| Crystal | Space group | Theory | Result |
|---|---|---|---|
| TiFe2Al | P4/mmm | r2SCAN | mean density of states in a window of roughly ±0.4 eV centred on EF 0.642 states/eV per atom; maximum local spin moment 0.762 μ_B |
| Cs2MoBr6 | Fm-3m | GAM | mean density of states in a window of roughly ±0.4 eV centred on EF 0.433 states/eV per atom; spin polarization around the Fermi energy 99.04 %; maximum local spin moment 1.876 μ_B |